Computed values

r2SCAN meta-GGA predicts that BeSiAsP [#9] (remark: signs depend on the cell's orientation) has a Pockels tensor component r21 of 0.13 pm/V, a Pockels tensor component r31 of 0.13 pm/V, a Pockels tensor component r62 of 0.13 pm/V and a Pockels tensor component r33 of -0.02 pm/V.

r2SCAN meta-GGA predicts that NiZrGe half-Heusler (remark: signs depend on the cell's orientation) has a Pockels tensor component r41 of 1.53 pm/V.

r²SCAN and r²SCAN+rVV10 gives Al₂ZnTe₂Se₂ [#1] (remark: signs depend on the cell's orientation) a Pockels tensor component r31 of -0.25 pm/V, a Pockels tensor component r33 of 0.17 pm/V, a Pockels tensor component r21 of 0.16 pm/V, a Pockels tensor component r12 of -0.10 pm/V, a Pockels tensor component r62 of 0.09 pm/V and a Pockels tensor component r61 of -0.08 pm/V.

r2SCAN meta-GGA predicts that PZT 60/40 [#8] (remark: signs depend on the cell's orientation) has a Pockels tensor component r23 of 3.15 pm/V, a Pockels tensor component r11 of 2.40 pm/V, a Pockels tensor component r31 of 0.56 pm/V and a Pockels tensor component r53 of -0.13 pm/V.

r2SCAN meta-GGA predicts that tantalum oxyphosphate [#9] (remark: signs depend on the cell's orientation) has a Pockels tensor component r33 of 74.8 pm/V, a Pockels tensor component r31 of 41.2 pm/V, a Pockels tensor component r53 of 34.8 pm/V, a Pockels tensor component r13 of 32.3 pm/V, a Pockels tensor component r51 of 20.6 pm/V and a Pockels tensor component r11 of 19.8 pm/V.

r2SCAN meta-GGA gives Cd5(BO3)3F [Cm] (remark: signs depend on the cell's orientation) a Pockels tensor component r13 of 2.38 pm/V, a Pockels tensor component r11 of 1.89 pm/V, a Pockels tensor component r33 of 1.46 pm/V, a Pockels tensor component r42 of -1.17 pm/V, a Pockels tensor component r31 of 0.96 pm/V and a Pockels tensor component r21 of -0.87 pm/V.

r2SCAN meta-GGA gives GaInZnSeS₃ [#1] (remark: signs depend on the cell's orientation) a Pockels tensor component r62 of 0.13 pm/V, a Pockels tensor component r33 of 0.10 pm/V, a Pockels tensor component r61 of -0.06 pm/V, a Pockels tensor component r53 of 0.04 pm/V, a Pockels tensor component r31 of -0.04 pm/V and a Pockels tensor component r21 of 0.02 pm/V.

r2SCAN meta-GGA gives TeO2 [C2] (remark: signs depend on the cell's orientation) a Pockels tensor component r12 of -2.99 pm/V and a Pockels tensor component r52 of -1.97 pm/V.

r2SCAN meta-GGA predicts that SnY₂CaO₆ [#146] (remark: signs depend on the cell's orientation) has a Pockels tensor component r13 of -0.92 pm/V, a Pockels tensor component r33 of 0.89 pm/V, a Pockels tensor component r11 of -0.55 pm/V, a Pockels tensor component r22 of -0.29 pm/V, a Pockels tensor component r41 of -0.26 pm/V and a Pockels tensor component r51 of 0.05 pm/V.

r2SCAN meta-GGA predicts that Be(OH)2 [P212121] (remark: signs depend on the cell's orientation) has a Pockels tensor component r63 of 0.65 pm/V, a Pockels tensor component r41 of 0.54 pm/V and a Pockels tensor component r52 of 0.50 pm/V.

r2SCAN meta-GGA gives YAgSe2 [P-421m] (remark: signs depend on the cell's orientation) a Pockels tensor component r41 of -0.15 pm/V and a Pockels tensor component r63 of -0.05 pm/V.

r2SCAN meta-GGA predicts that lithium thioindate [#33] (remark: signs depend on the cell's orientation) has a Pockels tensor component r33 of -1.78 pm/V, a Pockels tensor component r23 of 1.14 pm/V, a Pockels tensor component r51 of 1.03 pm/V, a Pockels tensor component r13 of 0.85 pm/V and a Pockels tensor component r42 of 0.81 pm/V.